formula & system & theory & remark & result \\
\hline
amorphous SiO$_2$ after drying, with 1.4 free OH/nm² and exposed, strained Si centers & C atom (bonded to 3 H and N; one of 10 alike) of intact adsorbed Ta(NMe2)5, θ = 0.69 nm⁻² & r²SCAN on r²SCAN+rVV10 geometries & one small patch, and a learned potential made the glass; the surface is metastable, as it has a lower form; at best metastable, as a reacted form is lower & Bader charge of C (ground state) 0.30 e; Bader charge of C (with the core hole, counting its charge) -0.79 e; adsorbate's gain of Bader electrons with the core hole (which overstates the charge transfer) 0.09; range of the initial-state C 1s shifts over the like atoms (highest less lowest) 0.69 eV \\
amorphous indium zinc oxide with an atomic In:Zn ratio of 5:1 & In atom (bonded to 5 O; 2.75 Å from the defect) at interstitial H (charge +1; as a hydroxyl; nearest metals In at 2.6 Å, In at 2.8 Å, In at 2.9 Å, In at 2.9 Å and In at 3.1 Å) & DFT (r2SCAN) & such values missed their lab check, which had only other elements; a learned potential made the glass & quadrupole coupling C_Q of ¹¹⁵In 290 MHz; field-gradient asymmetry η 0.87 \\
V_As + Cl near the Al$_2$O$_3$/In$_{0.5}$Ga$_{0.5}$As(001) interface with cation termination & 2.0 Å below interface 1 on the In$_{0.5}$Ga$_{0.5}$As side, top Al$_2$O$_3$/cation-terminated In$_{0.5}$Ga$_{0.5}$As(001) interface & HISS & one site in one model; includes a wider rearrangement of the stack; not checked against measurements & binding energy (positive if bound) relative to a free Cl atom (charge +1 before and after) 2.74 eV; binding energy (positive if bound) relative to a free Cl atom (charge 0 before and after) 3.08 eV; binding energy (positive if bound) relative to a free Cl atom (Fermi level at the VBM of In0.5Ga0.5As) 3.79 eV; binding energy (positive if bound) relative to a free Cl atom (Fermi level at mid-gap of In0.5Ga0.5As) 3.37 eV; binding energy (positive if bound) relative to a free Cl atom (Fermi level at the CBM of In0.5Ga0.5As) 2.98 eV \\
inward diffusive transport of F at the mixed Ni–Si termination of NiSi(010) & cell axes with b < a < c, weakest-bound atom of 5.2 F/nm² adsorbed (3 per cell), the other adatoms kept on the surface, from the most stable surface site into the most stable site within the top 2.15 Å & BEEF-vdW on rescaled rev-vdW-DF2 geometries & not checked against measurements; the saddle leads to a state with a displaced host atom & overall barrier (without zero-point energy) 3.92 eV \\
fluorinated β-Ga$_2$O$_3$(010) with 2.9 terminal F/nm² and 8.7 bridging F/nm² & Si atom (in C3H9Si; bonded to 3 C, and to F of the surface) of reacted SiMe3Cl (split into C3H9Si (on F) and Cl (on Ga)), θ = 0.73 nm⁻² & PBEsol ΔSCF on r²SCAN+rVV10 geometries & not checked against measurements; the surface is metastable, as it has a lower form; other products may be lower & core-level Si 2p3/2 binding-energy shift (relative to Si bonded to 3 C and Cl in gaseous SiMe3Cl) 0.51 eV \\
exchange reaction GaF$_3$(g) + Ga(CH$_3$)$_3$(g) → Ga(CH$_3$)F$_2$(g) + Ga(CH$_3$)$_2$F(g) & - & CCSD(T)//ωB97X-D3(BJ) & not checked against measurements & reaction enthalpy at 298 K -68.5 kJ/mol \\
amorphous indium gallium oxide with an atomic In:Ga ratio of 1:2 & O atom (neighbours Ga at 1.84 Å (which has 4 O), Ga at 1.89 Å (5 O), Ga at 1.95 Å (4 O); 3.61 Å from the defect) at an O vacancy with one H 3.6 Å away (charge -1; as H on metal; the missing O was bonded to 1 In and 2 Ga; the metals nearest to the vacant site are In at 1.5 Å, Ga at 1.7 Å, In at 2.5 Å, Ga at 3.0 Å and Ga at 3.3 Å) & LAK on r²SCAN geometries & such values missed their lab check; a learned potential made the glass; metals trap two of the electrons, and in HSE06 such forms are almost never as stable as charge +1 & quadrupole coupling C_Q of ¹⁷O 4.49 MHz; field-gradient asymmetry η 0.86 \\
single Nb adatom on free-standing graphene with a divacancy whose reconstruction gives three five-membered and three seven-membered rings & - & rev-vdW-DF2 on r²SCAN+rVV10 geometries & the same calculation in r2SCAN+rVV10 missed its lab check & binding energy (at its deepest site, against the free atom, positive if bound) 3.69 eV; energy relative to the free atom (at the transition state for passing through) -0.48 eV; energy relative to an adatom on the pristine sheet (at its deepest site) -2.22 eV; energy relative to an adatom on the pristine sheet (at the transition state for passing through) 0.99 eV \\